Computed values

AlPd2Y (No. 194) (9 GPa) was studied in vdW-DF3-opt1, where its V/N equals 17.2 Å^3/atom.